According to WC, LaTlTe$_2$ (R$\bar{3}$m, #166) has a hole eff. mass (directional harmonic avg.) of 0.291 mₑ.
At the DFT-HSE06 level, Hf$_3$Co$_4$Al (R$\bar{3}$m, #166) shows a transverse acoustic velocity v$_T$ in polycrystalline form of 2.967 km s⁻¹ and a Debye characteristic temperature from elastic data of 392.8 K.
At the DFT-r2SCAN level, BaCuZn2 (R3m) shows a mass density of 5.851 g/cm3, a nearest-neighbor distance averaged over all atoms of 2.704 Å, a lattice parameter a of 4.331 Å, a unit-cell parameter c of 17.38 Å and a min. NN distance for Cu of 2.510 Å.
At the B3LYP level, SrRuFeO6 (P312) shows a magnetic moment of 0.67 μB/atom.
According to HSE12s, Ir$_7$Ni$_5$ (Pmm2, #25) has a N(E) within ~0.4 eV of E$_F$ of 0.771 states/eV per atom.
According to DFT-PBEsol, Al$_2$GeSe (I$\bar{4}$2d, #122) (4 GPa) has a volume per atom of 22.3 A^3/atom.
At the DFT-PBEsol level, V$_2$Fe$_2$PtNi$_3$ (I4mm, #107) (lattice fixed to that of Mn$_2$Fe$_2$PtNi$_3$) shows an elastic constant C$_{13}$ of 205.6 GPa, an elastic constant C$_{33}$ of 401.8 GPa, an elastic constant C$_{44}$ of 165.4 GPa, a maximum local spin moment of 2.447 Bohr magnetons, a ν (Hill average) of 0.304 and an isotropic aggregate V$_P$ of 6.213 km s⁻¹.
At the DFT-r2SCAN level, SrCu$_2$SiS$_4$ (P$\bar{4}$2c, #112) (3 GPa) shows a hole eff. mass (directional harmonic avg.) of 1.445 mₑ.
According to DFT-HSE06, CsTaCl$_6$ (C2/m, #12) has a volume per atom of 36.0 A^3/atom.
According to GAM, Zr$_4$W (I4/m, #87) (lattice fixed to that of Ta$_4$W) has a calculated E$_{gap}$ of 0.00 eV.
At the DFT (LDA) level, ZrPtSe$_3$Te (Cm, #8) (1.5 GPa) shows a N(E) within ~0.2 eV of E$_F$ of 0.266 states/eV per atom.
At the DFT-PBEsol level, CaLaPt2Ni6B2 (P6/mmm) shows a heat of formation of -0.55 eV per atom.
According to DFT-PBEsol, NaSrHgBi (F-43m) (-4.5% biaxial strain in the (001) plane, other dimensions held) has an energy relative to the unstrained structure of 31.34 meV atom⁻¹ and an average in-plane stress (tensile positive) of -4.054 GPa.
At the r2SCAN+rVV10 level, NbSn$_2$Te$_6$ (C2/m, #12) (remark: doubtful: it includes the strain energy of another functional's geometry) shows a heat of formation of -0.21 eV per atom.
According to rVV10, C$_{16}$H$_{15}$ (P$\bar{1}$, #2) (1.5 GPa) has a lowest optical-branch frequency at the BZ center (negative for an imaginary mode) of 59.99 1/cm.
At the PET-OMat-S (machine-learned potential) level, Ga$_2$Al$_2$N$_3$P (Cm, #8) (remark: without LO-TO splitting) shows an ω$_{max}$(Γ) of 607 1/cm.